DFT results

| crystal | system | functional | remark | result |
|---|---|---|---|---|
| gas-phase abstraction Co(EtCp)2 + CH3 → Co(cyclo[C(CH2CH2)CHCHCHCH])(EtCp) + CH4 | - | transition-state theory with Eckart tunneling on ωB97M-V//ωB97X-D3(BJ) | not checked against measurements | log10 per-collision reaction probability (HPL, 100 °C) -10.5; log10 per-collision reaction probability (HPL, 200 °C) -9.4; log10 per-collision reaction probability (HPL, 300 °C) -8.6; log10 per-collision reaction probability (HPL, 400 °C) -8.0 |
| Pt(CH3)2(cod) + PH3 → PtH(CH3)2(PH2)(cod) (gas phase, oxidative addition) | cod: 1,5-cyclooctadiene | transition-state theory with Eckart tunneling on ωB97M-V//ωB97X-D3(BJ) | this method missed its lab check on rates; may be far slower at low pressure | log10 per-collision reaction probability (HPL, 100 °C) -18.2; log10 per-collision reaction probability (HPL, 200 °C) -15.5; log10 per-collision reaction probability (HPL, 300 °C) -13.6; log10 per-collision reaction probability (HPL, 400 °C) -12.3 |
| gas-phase protolysis Ti(CH3)2Cp2 + HCl → Ti(CH3)2CpCl + CpH | - | transition-state theory with Eckart tunneling on ωB97M-V//ωB97X-D3(BJ) | this method missed its lab check on rates; a lower saddle may exist | log10 per-collision reaction probability (HPL, 100 °C) -23.4; log10 per-collision reaction probability (HPL, 200 °C) -19.3; log10 per-collision reaction probability (HPL, 300 °C) -16.6; log10 per-collision reaction probability (HPL, 400 °C) -14.7 |
| gas-phase reaction Hf(CH3O)(MeCp)2(CH3) + Si(NH2)4 → Hf(CH3O)(MeCp)(CH3)(NH2) + Si(NH2)3(cyclo[C(CH3)CHCHCHCH]) | second reactant: a molecular model of an amino group; surface modeled: silicon nitride | transition-state theory with Eckart tunneling on ωB97M-V//ωB97X-D3(BJ) | not checked against measurements; another of the model's groups binds in the highest saddle, which may lie too low | log10 per-collision reaction probability (HPL, 100 °C) -24.8; log10 per-collision reaction probability (HPL, 200 °C) -21.2; log10 per-collision reaction probability (HPL, 300 °C) -18.9; log10 per-collision reaction probability (HPL, 400 °C) -17.2 |
| the gas-phase abstraction IrH(PF3)4 + H → Ir(PF3)4 + H2 | - | transition-state theory with Eckart tunneling on ωB97M-V//ωB97X-D3(BJ) | not checked against measurements; strong spin-orbit coupling is left out | log10 per-collision reaction probability (HPL, 100 °C) -3.1; log10 per-collision reaction probability (HPL, 200 °C) -2.9; log10 per-collision reaction probability (HPL, 300 °C) -2.8; log10 per-collision reaction probability (HPL, 400 °C) -2.7 |
| gas-phase reaction Nb(OH)2F3 + H2O → Nb(OH)3F2 + HF | - | transition-state theory with Eckart tunneling on ωB97M-V//ωB97X-D3(BJ) | this method missed its lab check on rates; a lower saddle may exist | log10 per-collision reaction probability (HPL, 100 °C) -6.2; log10 per-collision reaction probability (HPL, 200 °C) -5.8; log10 per-collision reaction probability (HPL, 300 °C) -5.5; log10 per-collision reaction probability (HPL, 400 °C) -5.3 |
| gas-phase abstraction step [Cu(dmap)2] + CH3 → [Cu(CH3N(CH3)CHCH(CH3)O)(dmap)] + CH4 | dmap: 1-dimethylamino-2-propoxide | transition-state theory with Eckart tunneling on ωB97M-V//ωB97X-D3(BJ) | not checked against measurements | log10 per-collision reaction probability (HPL, 100 °C) -26.0; log10 per-collision reaction probability (HPL, 200 °C) -21.5; log10 per-collision reaction probability (HPL, 300 °C) -18.5; log10 per-collision reaction probability (HPL, 400 °C) -16.4 |
| gas-phase abstraction MoH2(EtCp)2 + CH3 → MoH2(cyclo[C(CHCH3)CHCHCHCH])(EtCp) + CH4 | - | transition-state theory with Eckart tunneling on ωB97M-V//ωB97X-D3(BJ) | not checked against measurements | log10 per-collision reaction probability (HPL, 100 °C) -8.8; log10 per-collision reaction probability (HPL, 200 °C) -8.0; log10 per-collision reaction probability (HPL, 300 °C) -7.4; log10 per-collision reaction probability (HPL, 400 °C) -6.9 |
| gas-phase reaction AlFI2 + HI → AlI3 + HF | - | transition-state theory with Eckart tunneling on ωB97M-V//ωB97X-D3(BJ) | this method missed its lab check on rates | log10 per-collision reaction probability (HPL, 100 °C) -5.9; log10 per-collision reaction probability (HPL, 200 °C) -5.3; log10 per-collision reaction probability (HPL, 300 °C) -5.1; log10 per-collision reaction probability (HPL, 400 °C) -4.9 |
| protonolysis channel of the gas-phase Al(CH3)2Cl + (CH3)2NNH2 reaction leading to Al(CH3N(CH3)NH)(CH3)Cl + CH4 | - | transition-state theory with Eckart tunneling on ωB97M-V//ωB97X-D3(BJ) | this method missed its lab check on rates | log10 per-collision reaction probability (HPL, 100 °C) -7.8; log10 per-collision reaction probability (HPL, 200 °C) -7.5; log10 per-collision reaction probability (HPL, 300 °C) -7.3; log10 per-collision reaction probability (HPL, 400 °C) -7.2 |
| gas-phase reaction CoCp2 + SiCl(OSiH3)3 → CoCpCl + Si(OSiH3)3(cyclo[CHCHCHCHCH]) | second reactant: a molecular model of a chloride; surface modeled: silica | transition-state theory with Eckart tunneling on ωB97M-V//ωB97X-D3(BJ) | not checked against measurements; needs a change of spin, so may be far slower; another path, which needs no crossing of spins, may set the rate | log10 of the reaction efficiency per collision at 100 °C in the high-pressure limit, quartet path -24.4; log10 of the reaction efficiency per collision at 200 °C in the high-pressure limit, quartet path -20.7; log10 of the reaction efficiency per collision at 300 °C in the high-pressure limit, quartet path -18.2; log10 of the reaction efficiency per collision at 400 °C in the high-pressure limit, quartet path -16.4 |
| gas-phase abstraction Si(CH3)3(N(CH3)2) + O → Si(CH3)3(N(CH2)(CH3)) + OH | - | transition-state theory with Eckart tunneling on ωB97M-V//ωB97X-D3(BJ) | overstated, as the saddle lies below the reactants | log10 per-collision reaction probability (HPL, 100 °C) -2.0; log10 per-collision reaction probability (HPL, 200 °C) -2.2; log10 per-collision reaction probability (HPL, 300 °C) -2.3; log10 per-collision reaction probability (HPL, 400 °C) -2.4 |